First-principles data

SevenNet-l3i5 (machine-learned potential) gives tetragonal NbV4Mn5 (P4/mmm) a min. optical phonon freq. at Γ (imag. as negative) of 58.24 cm-1.
GGA-PBEsol gives monoclinic Zr4Ta2Si4C (C2/m) a mean density of states in a window of roughly ±0.4 eV centred on E_F of 0.459 states/eV per atom, an arithmetic mean of the Voigt and Reuss shear moduli of 47.46 GPa, a Young's modulus E in the Hill approximation of 124.3 GPa, a maximum zone-centre vibrational frequency of the computational cell of 600.5 cm-1, a mixing enthalpy with respect to C2/m Zr4Ta2C5 and C2/m Zr4Ta2Si5 of 41.78 meV/atom and a Voigt-Reuss-Hill Poisson ratio ν_VRH of 0.309.
r²SCAN gives a Ru substitutional on Al (4-fold site) in brownmillerite Ca2Al2O5 (1 out of 8) an a of 14.82 Å, a length of lattice vector b of 5.317 Å, a unit-cell parameter c of 5.237 Å, an average nearest-neighbor distance at the 4-coordinate dopant site of 1.991 Å and a relative variation of the volume per atom of 1.618 %.
GGA-PBEsol gives Fe substituting for Ru in YMnRuC2 (I-4m2) (1 in 5) an a of 3.585 Å, a unit-cell parameter c of 9.485 Å, an average nearest-neighbor distance at the 4-coordinate dopant site of 1.885 Å and a relative variation of the volume per atom of -1.951 %.
r²SCAN predicts that a Ge substitutional on Al in orthorhombic K2H2AlOF5 (Cmcm) (1 out of 4) has a total spin magnetic moment of the cell of 1 μB and a highest spin magnetic moment among all atomic sites of 0.292 μB.
HSE gives a trigonal CoCu2Al3(11-20) slab (P3m1) (4.1-Å-thick slab) (remark: doubtful: it includes the strain energy of another functional's geometry) a surface energy of 1.32 J m-2.
HSE gives an In substitutional on Ru in orthorhombic Ru2NiAg (Cmmm) (1 out of 18) (remark: doubtful: the cells may differ in a second way, such as a distortion that only some of them made, so their differences needn't come from the stated change) a mean density of states in a window of roughly ±0.4 eV centred on E_F of 0.706 states/eV per atom.
HSE predicts that monoclinic Ti8Al3Ga3 (C2/m) has a V/N of 15.8 A^3/atom.
GGA-PBEsol gives hexagonal Ca2PdCuP2 (P-6m2) (remark: doubtful) a mean density of states in a window of roughly ±0.4 eV centred on E_F of 0.269 states/eV per atom.
rev-vdW-DF2 predicts that a sheet of TiSe2 (P63/mmc) (2 layers) has a mean density of states in a window of roughly ±0.2 eV centred on E_F of 0.368 states/eV per atom.
HSE predicts that the (101) surface of Zr2Co2Au (P4/mbm) (10.3 Å film) (remark: doubtful: it includes the strain energy of another functional's geometry) has a surface energy of 1.95 J m-2.
MS-PBEl gives a neutral Zn vacancy (next to 3 Al and 9 Zn) in Zn4Al3 (P63/m) (28-atom cell) a mean density of states in a window of roughly ±0.4 eV centred on E_F of 0.344 states/eV per atom.
HSE gives rhombohedral Ni3GaC (R-3m) a mean density of states in a window of roughly ±0.4 eV centred on E_F of 0.307 states/eV per atom.
GGA-PBEsol gives Mg3CdS4 (P-43m) a θ_D from elastic constants of 297.7 K.
HSE12s predicts that a hexagonal Mn4AuC2As(11-20) slab (P-6m2) (5.9-Å-thick slab) (remark: doubtful: it includes the strain energy of another functional's geometry) has a surface energy of 0.72 J m-2.
r²SCAN predicts that neutral antisite Y on the Sc sublattice (site 2 of 2) in monoclinic YScN2 (C2/m) (32-atom simulation cell, with respect to the elemental phases) has a defect formation enthalpy ΔH_f of 0.48 eV.